First-principles data

| compound | functional | remark | hopping barrier on the upper terrace [eV] | hopping barrier along the step's foot [eV] | barrier for descending the step by a hop, from its upper edge [eV] | Ehrlich-Schwoebel barrier by a hop (descent saddle less terrace saddle) [eV] | barrier for descending the step by exchange, from its upper edge [eV] | Ehrlich-Schwoebel barrier by exchange (descent saddle less terrace saddle) [eV] |
|---|---|---|---|---|---|---|---|---|
| single Rh adatom at an A-type step on Rh(111) | r²SCAN+rVV10 | this method missed its lab check on barriers; the slab's magnetism may be an artefact | 0.164 | 0.733 | 0.631 | 0.491 | 0.353 | 0.213 |
| a single Al adatom at a B step (with a triangular microfacet) of Al(111) | PBEsol | the same calculation in r2SCAN+rVV10 missed its lab check on barriers | 0.081 | 0.407 | 0.166 | 0.192 | 0.004 | 0.030 |
| one adsorbed Cu atom at a B-type step (triangular microfacet) of Cu(111) with an alternating Cu–Ag step edge | RPBE | the same calculation in r2SCAN+rVV10 missed its lab check on barriers; the adatom is metastable, as it's lower once it enters or rearranges the surface; the added element's arrangement is assumed | 0.061 | 0.464 | 0.555 | 0.430 | 0.123 | -0.001 |
| Ir adatom at a close-packed Mo(110) step | RPBE | the same calculation in r2SCAN+rVV10 missed its lab check on barriers | 0.791 | 0.595 | 1.006 | 0.459 | 0.876 | 0.329 |